Calculations on LuMgF5 (space group No. 51) with r2SCAN yield a volume of 13.8 Å3/atom.
With r2SCAN, we obtain for ThAu2Si2 (space group No. 139) a volume of 19.2 Å3/atom.